One Kr atom in non-crystalline SiO2 (guest stationary in the most stable position of one cell, its centre 3.09 Å from the nearest atom of the empty glass, nearest guest–host pair Kr–O at 3.16 Å) was studied in r2SCAN+rVV10 (remark: a learned potential made the glass), where its harmonic wavenumber of the guest with the glass held still (highest mode) equals 80 cm-1, its harmonic wavenumber of the guest with the glass held still (2nd highest mode) equals 60 cm-1 and its harmonic wavenumber of the guest with the glass held still (3rd highest mode) equals 30 cm-1.